DFT results

V5S9 [No. 62]
functional: r2SCAN
magnetic moment: 0.49 μB per atom

Li2ScHfN3 [No. 160]
functional: r2SCAN
computed bandgap: 1.81 eV

SbO(AsO4) [P212121]
functional: r2SCAN+rVV10
rigidity modulus: 46 GPa
elastic modulus: 112 GPa

TaNiPt(110) surface [No. 107], spin-unpolarized
functional: r2SCAN
vacuum work function: 4.90 eV

Pb2PoO6 [No. 162]
functional: HSE06
computed smallest direct band-gap energy E_g,dir: 2.22 eV
computed band gap in the presence of spin-orbit coupling: 1.44 eV

VAsO4 [No. 2]
functional: r2SCAN
magnetic moment: 0.00 μB per atom

MnFeAs [P-62m]
functional: r2SCAN
maximum on-site magnetic moment: 3.74 μB
μ_0M: 0.00 T
absolute DOS spin polarization at E_F: 0.00 %
energy gain of the FM state over the most stable alternative spin configuration: -5 meV per magnetic atom
observed: MnFeAs (P4/nmm): ordered moment 3.6 μB (for Mn, neutron diffraction)

Ga3AlO6 [R3]
functional: r2SCAN
volume per atom: 9.3 Å3/atom

W9S17 [C2/m], (001) surface, slab: large
functional: the study of adsorption in HSE06+D4 (starting from r2SCAN+rVV10's structures)
ΔE_ads(CO) at the HSE06-D4 level: -0.93 eV

TbFeAl2 [Cmcm]
functional: r2SCAN
remark: 4f moments left out
magnetic moment: 0.53 μB per atom

Hf2W3Al [No. 194]
functional: r2SCAN
formation energy from the elements: -0.18 eV atom⁻¹

TlInSb2 [I-42d]
functional: r2SCAN+rVV10
formation energy from the elements: -0.03 eV atom⁻¹

LaYSe3(111) surface [No. 62]
functional: r2SCAN+rVV10
surface formation energy: 0.86 J m⁻²

Cu11Au7Si2 [No. 123]
functional: r2SCAN
density: 12.93 g/cc
ΔE vs. competing phases: 29 meV atom⁻¹
atomisation energy per atom: 3.84 eV atom⁻¹
density of states at the Fermi level: 0.29 per eV per atom

Ta2MnAl3(10-14) surface [No. 166]
functional: r2SCAN
surface formation energy: 2.26 J m⁻²

La2AcNi6B6C3 [No. 71]
functional: r2SCAN
formation energy from the elements: -0.43 eV atom⁻¹

NaMgSb [No. 216]
functional: r2SCAN+rVV10
rigidity modulus: 24 GPa
elastic modulus: 58 GPa

LaRuAl [No. 62]
functional: r2SCAN
formation energy from the elements: -0.51 eV atom⁻¹

BeAl2SnP4 [No. 82]
functional: r2SCAN+rVV10
volume per atom: 20.1 Å3/atom

LiCa2IBr2ClF [No. 11]
functional: r2SCAN+rVV10
rigidity modulus: 9 GPa
elastic modulus: 23 GPa

CsNi3Ge3 [P-3m1], start: r²SCAN
functional: G0W0@r2SCAN
quasiparticle residue Z_F at the Fermi surface in G₀W₀ starting from r2SCAN: 0.62
Fermi-level band narrowing in r2SCAN-based single-shot GW: 23 %
G0W0 occupied bandwidth (r2SCAN starting point): 13.06 eV

CaMg2PN [No. 74]
functional: r2SCAN
computed bandgap: 1.14 eV

Rb9Sc8O16 [No. 187]
functional: r2SCAN+rVV10
volume per atom: 15.3 Å3/atom

Ag2S3 [Fdd2]
functional: r2SCAN+rVV10
density: 4.64 g/cc
ΔE vs. competing phases: 113 meV atom⁻¹
atomisation energy per atom: 3.10 eV atom⁻¹

BaRuO4 [No. 62]
functional: r2SCAN
computed smallest direct band-gap energy E_g,dir: 1.17 eV

HgZnGa2As2Se2 [No. 6]
functional: r2SCAN+rVV10
rigidity modulus: 31 GPa
elastic modulus: 81 GPa

Ca2LaGa3HfSi2O14 [No. 5]
functional: HSE06
magnetic moment: 0.00 μB per atom

Mg12Zn3AlSe16 [No. 160]
functional: r2SCAN
rigidity modulus: 19 GPa
elastic modulus: 50 GPa

Ni3Ga2Al [No. 19]
functional: r2SCAN
volume per atom: 12.1 Å3/atom

ordered Hf2.5Zr0.5N2 [No. 47]
functional: r2SCAN
magnetic moment: 0.00 μB per atom

ScVGe [No. 129]
functional: r2SCAN
formation energy from the elements: -0.69 eV atom⁻¹

LaAu3O6 [No. 164]
functional: r2SCAN
formation energy from the elements: -1.13 eV atom⁻¹